First-principles data

diamond cubic Si (Fd-3m), Bi on Si's site next to a vacancy of Si, charge -1, spin 1, about C3v symmetry, nucleus: Si with 4 Si at 2.36 to 2.37 Å, 2.36 Å from the atom with the most spin, mean of 6 alike; r2SCAN on HSE06 geometries; Voronoi spin population of the atom 0.035 electrons
Ge, H in an interstitial position (Hᵢ), at the measured lattice, charge 0, spin 1/2, about D3d symmetry, nucleus: Ge with 4 Ge at 2.43 to 2.45 Å, 5.92 Å from the atom with the most spin, mean of 6 alike; PBEsol on HSE06 geometries (remark: this charge is never the stable one; probably depends on the cell's size); Voronoi spin population of the atom 0.008 electrons
monoclinic ZrO₂, Co incorporated on the Zr sublattice (Co_Zr), charge -1, spin 2, about C1 symmetry, nucleus: Co with 5 O at 1.89 to 2.30 Å, part of the defect and with the most spin; HSE; Voronoi spin population of the atom 3.204 electrons; s-orbital spin population in the atom's PAW sphere 0.002 electrons; p-projected spin magnetization within the atom's PAW sphere 0.019 electrons; d contribution to the site's PAW-sphere spin magnetisation 3.149 electrons
4H-SiC (P63mc), Cl on C's site next to Sc on Si's site, 4H polytype, charge +1, spin 1/2, on the quasi-cubic site of C and the quasi-cubic site of Si, about Cs symmetry, nucleus: Cl with 3 Si at 2.24 to 2.53 Å and 1 Sc at 2.49 Å, part of the defect, 2.53 Å from the atom with the most spin; DD-PBE0 on HSE06 geometries; Voronoi spin population of the atom 0.024 electrons
monoclinic HfO₂ (#14), N incorporated on the O sublattice adjacent to Ta incorporated on the Hf sublattice (N_O–Ta_Hf), charge +1, spin 1/2, on the O site with 3 Hf at a mean 2.08 Å, about C1 symmetry, nucleus: Hf with 6 O at 2.05 to 2.24 Å and 1 N at 2.16 Å, 2.16 Å from the atom with the most spin; DD-PBE0 on HSE06 geometries (remark: this charge is never the stable one); Voronoi spin population of the atom 0.003 electrons
hexagonal La₂O₃ (#164), Zn incorporated on the La sublattice (Zn_La), charge +1, spin 1, about Cs symmetry, nucleus: La with 7 O at 2.34 to 2.80 Å, 2.76 Å from the atom with the most spin, mean of 2 alike; DD-PBE0 on HSE06 geometries (remark: a lower, rearranged state exists); Voronoi spin population of the atom -0.004 electrons
HfZrO₄ (#7), C incorporated on the O sublattice adjacent to W incorporated on the Hf sublattice (C_O–W_Hf), polar orthorhombic phase, Hf and Zr in alternate (001) planes, charge -1, spin 1/2, on the O site with 1 Hf and 2 Zr at a mean 2.11 Å, about C1 symmetry, nucleus: Hf with 7 O at 2.03 to 2.28 Å, 3.75 Å from the atom with the most spin; HSE; Voronoi spin population of the atom 0.003 electrons; d contribution to the site's PAW-sphere spin magnetisation 0.003 electrons
ZrSiO4 (I41/amd), Y on Zr's site next to a vacancy of O, charge 0, spin 1/2, about Cs symmetry, nucleus: O with 1 Si at 1.63 Å and 2 Zr at 2.13 to 2.32 Å, 3.31 Å from the atom with the most spin, mean of 2 alike; r2SCAN on HSE06 geometries (remark: this charge is never the stable one); Voronoi spin population of the atom 0.019 electrons
C (Fd-3m), Mg on C's site next to interstitial H, charge 0, spin 1/2, about Cs symmetry, nucleus: C with 4 C at 1.47 to 1.56 Å, 1.47 Å from the atom with the most spin, mean of 2 alike; r2SCAN on HSE06 geometries; Voronoi spin population of the atom 0.008 electrons
HfSiO₄ (#141), Ti incorporated on the Hf sublattice (Ti_Hf), charge -1, spin 1/2, about D2d symmetry, nucleus: Si with 4 O at 1.61 to 1.63 Å, 3.6 Å from the atom with the most spin, mean of 4 alike; r2SCAN on HSE06 geometries; Voronoi spin population of the atom 0.002 electrons
rutile SnO₂, Os incorporated on the Sn sublattice (Os_Sn), charge +3, spin 1/2, about D2h symmetry, nucleus: Sn with 6 O at 2.05 to 2.12 Å, 5.87 Å from the atom with the most spin, mean of 4 alike; PBEsol on HSE06 geometries; Voronoi spin population of the atom 0.001 electrons
cubic Y₂O₃, Hf incorporated on the Y sublattice adjacent to the O self-interstitial (Hf_Y–Oᵢ), charge 0, spin 1/2, on the Y site with 6 O at a mean 2.28 Å, about C1 symmetry, nucleus: Hf with 7 O at 2.11 to 2.23 Å, part of the defect, 2.11 Å from the atom with the most spin; PBEsol on HSE06 geometries (remark: this charge is never the stable one); Voronoi spin population of the atom -0.011 electrons